* GaAl2C (P-3m1): DFT-r2SCAN formation energy -0.04 eV/atom
* BiNiO3 (bismuth nickel oxide) (R3): r2SCAN+U density 8.52 g/cm³, energy above competing phases 37 meV/atom